Computed values

YScInN3 (I4mm) was studied in revPBE, where its hole mass (harmonic mean over directions) equals 0.363 m_e.
Within r2SCAN meta-GGA, PbCuO2 (P4/mmm) is found to have a density of states within about 0.2 eV of the Fermi level of 0.281 states/eV per atom and a mean Fermi velocity of 5.338 10⁵ m/s.
ordered ZnSe0.25Te0.75 (R3m) (uniaxial strain ∥ [0001]: +1.5%) was studied in DFT (PBE), where its lattice constant a equals 4.284 Å, its lattice constant c equals 42.66 Å, its density equals 5.313 g/cm³, its mean distance to the nearest neighbour equals 2.608 Å, its shortest distance from Zn to its first shell of neighbours equals 2.505 Å and its longest distance from Zn to its first shell of neighbours equals 2.699 Å.
Within DFT (PBE), Mo3RuPt2Si3 (P3m1) is found to have a calculated band gap of 0.00 eV.
Zr2SeTe3 (Pm) (on the lattice of Mo2SeTe3) was studied in PBE+D3(BJ), where its density of states within about 0.4 eV of the Fermi level equals 0.442 states/eV per atom.
Within r2SCAN meta-GGA, Pd3Ni3Mn2N2 (P4mm) (at the lattice parameters of Pd3Ni3Zn2N2) is found to have a net magnetic moment of 1.03 μB/atom.
NbSnSe2Te2 (P2/m) (-4.5% biaxial strain in the (001) plane, other dimensions held) was studied in PBE+D3(BJ), where its calculated band gap equals 0.00 eV.
CuInS2 (R-3m) was studied in r2SCAN meta-GGA, where its density equals 5.696 g/cm³, its mean distance to the nearest neighbour equals 2.581 Å, its lattice constant a equals 3.703 Å, its lattice constant c equals 17.86 Å and its mean distance from the Cu site to its 6 nearest neighbours equals 2.556 Å. In the lab, CuInS2 (tetragonal, I-42d) shows a density of 4.73 g/cm³.
LiFeCO4 (Pnma) was studied in PBE+U, where its lattice constant a equals 9.428 Å, its lattice constant b equals 3.141 Å and its lattice constant c equals 9.347 Å.
Within r2SCAN meta-GGA, MoAl3 (I4/mmm) (+0.8% uniaxial strain along [110]) is found to have a density of states within about 0.2 eV of the Fermi level of 0.687 states/eV per atom, a mean Fermi velocity of 3.502 10⁵ m/s, an energy relative to the unstrained cell of 0.837 meV/atom and a uniaxial stress, positive in tension of 2.361 GPa.
Tl2PdCl4 (P4/mmm) was studied in r2SCAN meta-GGA, where its lowest optical phonon at the zone centre (negative if imaginary) equals 33.73 cm⁻¹.
Within DFT (PBE), tetragonal BaTiO3 (P4mm) (remark: doubtful) is found to have a lattice constant c of 4.186 Å. Experimentally, it has a = 3.994, c = 4.033 Å (tetragonal perovskite, XRD).